the reaction HCN* → CN* + H* on Si-terminated C49-TiSi2(021) (axes a < c < b) was studied in r2SCAN+rVV10//rev-vdW-DF2 (remark: not checked against measurements), where its reaction energy with each species adsorbed separately equals 0.28 eV. Within optB88-vdW//rev-vdW-DF2, the reaction CH3CH2CH3* → CH3CH2CH2* + H* on Ru(10-11) (remark: not checked against measurements) is found to have a reaction energy with each species adsorbed separately of -0.28 eV. the reaction of Al(CH3CH(CH2)CH3)3Cl* with Ti(CH3)Cl2* to form Al(CH3CH(CH2)CH3)2Cl* and Ti(CH3CH(CH2)CH3)(CH3)Cl2* on aluminum-terminated Al3Ti(110) was studied in r2SCAN+rVV10//rev-vdW-DF2 (remark: this method puts whole depositions too far uphill; may include the slab's own magnetism), where its reaction energy with each species adsorbed separately equals -0.61 eV. The reaction O-H* + Ru(C6H6)(chd) → O-Ru(chd)(C6H6·H)* (Ru(C6H6)(chd) = (benzene)(1,3-cyclohexadiene)ruthenium) on amorphous HfO2 surface bearing 6.7 OH groups per nm² (supercell area of 1.19 nm²) was studied in HSE06-D3(BJ)//r2SCAN+rVV10 (remark: not checked against measurements; one patch of a glass that a learned potential made), where its reaction energy with the products still adsorbed and the surface annealed, referenced to the separated reactants equals -0.23 eV. Within r2SCAN+rVV10, the etch step *MoF3 + *F → MoF4(g) (the Mo is an adatom, and takes F from the terrace) on Mo(110) at a terrace loading of 3.6 F/nm² (cell area 1.12 nm²) (remark: not checked against measurements; a structure isn't fully relaxed) is found to have a reaction energy to the adsorbed products, before desorption of 0.19 eV and a reaction energy to the most stable adsorbed product state found of -0.33 eV. Within PBE0-D3(BJ) on r2SCAN+rVV10 geometries, the reaction Si-N + HF → Si-F + H-N of one molecule with one Si-N bond in Si-rich a-SiN:H with 13 at.% H (Si52N56H16 model) (local geometry of one bond chosen for a low-lying saddle point: length 1.78 Å, target Si attached to 3 N and 1 Si, departing N attached to 3 Si at 103° and 113° relative to the bond) (remark: the same calculation in r2SCAN+rVV10 missed its lab check on reaction energies; the glass is a bond-switching model; the attacked bond doesn't fully break) is found to have a ΔE_r with respect to the isolated gas molecule and the empty glass host (exothermic if < 0) of -1.37 eV. Within rev-vdW-DF2, the CH3C* → CH2C* + H* step on the Si-terminated PtSi(011) slab (axes b < a < c) (remark: not checked against measurements; the surface itself rearranges) is found to have a reaction energy with each species adsorbed separately of -0.02 eV. the IrH(PF3)4 + H → Ir(PF3)4 + H2 reaction with all species adsorbed on Ir(111) was studied in RPBE//rev-vdW-DF2 (remark: this method puts whole depositions too far uphill), where its reaction energy with each species adsorbed separately equals 1.41 eV. Within RPBE//rev-vdW-DF2, the surface reaction H2(ads) + Cl(ads) → HCl(ads) + H(ads) on Rh(111) bearing 4.0 preadsorbed Cl per nm² (A = 1.01 nm²) (remark: not checked against measurements; an adsorbed state may be short-lived) is found to have a reaction energy with each species adsorbed separately of 0.52 eV. Within RPBE//rev-vdW-DF2, *CH3N(C)CH2CH2N(CH2)CH3 → *CH3N(C)CH2CH2N(CH)CH3 + *H on the Al/Co-terminated CoAl(110) facet (remark: not checked against measurements) is found to have a reaction energy with each species adsorbed separately of -0.35 eV. Al(CH3CH(CH2)CH3)F(ad) dissociation to Al(CH3CH(CH2)CH3)(ad) + F(ad) over IrAl(110) (Al/Ir termination) was studied in rev-vdW-DF2 (remark: this method puts whole depositions too far uphill), where its reaction energy with each species adsorbed separately equals 0.85 eV. Within RPBE//r2SCAN+rVV10, the etch step *TiCl2 + *O + HF(g) + H2O(g) → *TiCl2-F + *O-H + H2O(g) (HF splitting its H-F bond over TiCl2 and O, with H2O as the proton's relay) on chlorinated rutile TiO2(110) surface with 2.6 terminal and 2.6 bridging Cl atoms per nm² (site with one Ti having initial d(Ti–O) = 1.83, 1.84, 1.96, 2.01 Å and d(Ti–Cl) = 2.47, 2.50 Å, cell area 1.15 nm²) (remark: not checked against measurements; includes the strain of a crowded layer; other bonds change too; sensitive to the slab's thickness; the product isn't quite the equation's) is found to have an overall reaction energy, separated reactants to separated products of 0.23 eV, an energy of reaction from the isolated reactants to the adsorbed products, without desorption of -0.13 eV and an energy change on desorption of the gaseous product of 0.36 eV. Within r2SCAN+rVV10, the reaction N-H* + MoO2(acac)2 → N-MoO2(acac)* + Hacac (MoO2(acac)2 = bis(acetylacetonato)dioxomolybdenum) at a full inhibitor layer of acetic acid (bound by AcOH + NH2* → C2H3O2* + NH3; 4.3 per nm²) on amorphous Si3N4 film surface with NH2 and NH site densities of 4.3 and 4.3 nm⁻², respectively (supercell area of 1.16 nm²) (remark: not checked against measurements; its edge-sharing tetrahedra may be unusually reactive; one patch of a glass that a learned potential made; the slab has a lower form) is found to have an E(adsorbed products) − E(separated reactants) of 0.00 eV and an overall reaction energy, separated reactants to separated products of 0.00 eV. The etch step *OH + *OH → *O + H2O(g) (H2O forming from OH and a neighbouring OH; once the site has reacted with 2 HCl) on bare (10-10) surface of wurtzite ZnO (cell area 1.34 nm²) was studied in rev-vdW-DF2//r2SCAN+rVV10 (remark: not checked against measurements; the initial surface may have a lower form), where its reaction energy to the separated products equals 2.14 eV and its reaction energy to the adsorbed products, before desorption equals 0.96 eV. Within RPBE//rev-vdW-DF2, *NiI2 → *NiI + *I on the Ni/Si-terminated NiSi(111) facet (remark: this method puts whole depositions too far uphill) is found to have a reaction energy with each species adsorbed separately of -0.71 eV. Within optB88-vdW//rev-vdW-DF2, the elementary step CH3OH* → CH3* + OH* on the Mo/N termination of β-Mo2N(001) (remark: not checked against measurements) is found to have a reaction energy with each species adsorbed separately of -1.01 eV.